{"formula": "GaB4NP4", "sg": "R3m, no. 160", "xc": "HISS", "cell volume per atom [Å^3/atom]": 11.8}
{"formula": "Sr3Sc2O6", "sg": "I4/mmm, no. 139", "xc": "RS-DDH", "calculated direct band gap [eV]": 4.749}
{"formula": "Pt3Ni3GeSi2", "sg": "I-4m2, no. 119", "case": "under an applied pressure of 2 GPa", "xc": "MS0", "electronic density of states near the Fermi level (within about 0.2 eV) [states/eV per atom]": 0.313}
{"formula": "Na2MgI4", "sg": "Cmmm, no. 65", "xc": "hybrid DFT (HSE06)", "calculated direct band gap [eV]": 4.426}